Computed values

Formula & Space group & Case & Method & Result \\
\hline
FeCo$_2$Ni & P4/mmm, #123 & using the FePt$_2$Ni cell parameters & GGA-PBE & average nearest-neighbour interatomic distance 2.669 Å; average Co-site bond length (12 nearest neighbors) 2.690 Å \\
SrCo$_2$ & Fd$\bar{3}$m, #227 & using the SrRh$_2$ cell parameters & GGA-PBEsol & average nearest-neighbour interatomic distance 2.852 Å; average Co-site bond length (6 nearest neighbors) 2.696 Å \\
ordered Sn$_{0.5}$Si$_{0.5}$O$_2$ & I$\bar{4}$, #82 & using the GeSiO$_4$ cell parameters & GGA-PBE & average nearest-neighbour interatomic distance 1.690 Å; average Sn-site bond length (4 nearest neighbors) 1.955 Å \\
MnCo4Ni3 & P-4m2 & +3% biaxial strain in the (100) plane, other dimensions held & GGA-PBEsol & average nearest-neighbour interatomic distance 2.460 Å; d$_{min}$(Mn–first shell) 2.516 Å; distance from Mn to its farthest first-shell neighbor 2.603 Å \\
CaF2 & Pnma & -3% uniaxial strain along [010], other dimensions held & r²SCAN & average nearest-neighbour interatomic distance 2.311 Å; d$_{min}$(Ca–first shell) 2.264 Å; distance from Ca to its farthest first-shell neighbor 2.416 Å \\
half-Heusler ScPdSb & - & +2.25% biaxial strain in (110), no Poisson relaxation & GGA-PBEsol & average nearest-neighbour interatomic distance 2.751 Å; d$_{min}$(Sc–first shell) 2.749 Å; distance from Sc to its farthest first-shell neighbor 2.782 Å \\
Li$_2$RhIn & F$\bar{4}$3m, #216 & using the Li$_2$AgIn cell parameters & GGA-PBEsol & average nearest-neighbour interatomic distance 2.807 Å; average Rh-site bond length (8 nearest neighbors) 2.807 Å \\
tetragonal platinous sulfide & - & under +5.4% shear between [110] and [001] & r²SCAN & average nearest-neighbour interatomic distance 2.317 Å; d$_{min}$(Pt–first shell) 2.317 Å; distance from Pt to its farthest first-shell neighbor 2.329 Å \\
InSbSe$_3$ & - & sheet & GGA-PBEsol & average nearest-neighbour interatomic distance 2.755 Å; distance between the outermost atomic planes 6.526 Å; length of lattice vector a 3.988 Å; average In-site bond length (6 nearest neighbors) 2.789 Å \\
Li$_2$TaVN$_4$ & C2/m, #12 & using the Li$_2$TaNbN$_4$ cell parameters & DFT-LDA & average nearest-neighbour interatomic distance 2.050 Å; average V-site bond length (6 nearest neighbors) 2.019 Å \\
molybdenum monophosphide & P$\bar{6}$m2, #187 & +1.6% strain along [0001], no Poisson relaxation & GGA-PBEsol & average nearest-neighbour interatomic distance 2.456 Å; d$_{min}$(P–first shell) 2.456 Å; distance from P to its farthest first-shell neighbor 2.456 Å \\
barium metatitanate & P6$_3$/mmc, #194 & using the BaMnO$_3$ cell parameters & GGA-PBE & average nearest-neighbour interatomic distance 2.143 Å; average Ti-site bond length (6 nearest neighbors) 1.958 Å \\
TiPdSi$_2$ & P2$_1$/m, #11 & under +3.6% shear between [001] and [010] & GGA-PBEsol & average nearest-neighbour interatomic distance 2.417 Å; d$_{min}$(Ti–first shell) 2.553 Å; distance from Ti to its farthest first-shell neighbor 2.735 Å \\
BaSrTi2O6 & Amm2 & on the lattice of BaSrZr2O6 & GGA-PBEsol & average nearest-neighbour interatomic distance 2.052 Å; average Ti-site bond length (6 nearest neighbors) 2.088 Å \\
LaAgPb$_5$ & P4/mmm, #123 & +1.5% biaxial strain in (001), no Poisson relaxation & GGA-PBEsol & average nearest-neighbour interatomic distance 3.152 Å; d$_{min}$(La–first shell) 3.470 Å; distance from La to its farthest first-shell neighbor 4.017 Å \\
InGaPSb & Pmm2 & -2.4% biaxial strain in the (001) plane, other dimensions held & GGA-PBE & average nearest-neighbour interatomic distance 2.515 Å; d$_{min}$(Sb–first shell) 2.617 Å; distance from Sb to its farthest first-shell neighbor 2.765 Å \\
BiSbI6 & - & sheet, +1% uniaxial strain along a shortest lattice vector & GGA-PBE & average nearest-neighbour interatomic distance 3.069 Å; distance between the outermost atomic planes 3.610 Å; d$_{min}$(I–first shell) 3.060 Å; distance from I to its farthest first-shell neighbor 3.122 Å; lateral strain ε$_{lat}$ (in-plane) -0.330 % \\
ordered W$_{0.5}$Mo$_{0.5}$Te$_2$ & - & sheet & GGA-PBE & average nearest-neighbour interatomic distance 2.732 Å; distance between the outermost atomic planes 3.617 Å; length of lattice vector a 3.549 Å; unit-cell parameter b 6.149 Å; average Te-site bond length (3 nearest neighbors) 2.733 Å \\
ordered WS$_{1.5}$Se$_{0.5}$ & - & sheet, in-plane strain: +1%, biaxial & GGA-PBE & average nearest-neighbour interatomic distance 2.445 Å; distance between the outermost atomic planes 3.280 Å; d$_{min}$(S–first shell) 2.418 Å; distance from S to its farthest first-shell neighbor 2.434 Å \\
MgSiCSe & R3m, #160 & using the MgGeCSe cell parameters & GGA-PBEsol & average nearest-neighbour interatomic distance 2.038 Å \\
LaPdBiSb & P4/nmm & on the lattice of LaAgBiSb & GGA-PBE & average nearest-neighbour interatomic distance 3.010 Å; average Pd-site bond length (12 nearest neighbors) 3.125 Å \\
Ba3SnTi2O9 & P4/mmm & +1.6% uniaxial strain along [001], other dimensions held & GGA-PBE & average nearest-neighbour interatomic distance 2.200 Å; d$_{min}$(Sn–first shell) 2.046 Å; distance from Sn to its farthest first-shell neighbor 2.180 Å \\
CuSr2AsO6 & Fm-3m, #225 & using the Sr2CuSbO6 cell parameters & GGA-PBEsol & average nearest-neighbour interatomic distance 2.085 Å; average As-site bond length (6 nearest neighbors) 1.889 Å \\
PrMnCo & Ima2, #46 & +2.4% biaxial strain in (001), no Poisson relaxation & GGA-PBE & average nearest-neighbour interatomic distance 2.662 Å; d$_{min}$(Mn–first shell) 2.427 Å; distance from Mn to its farthest first-shell neighbor 2.626 Å \\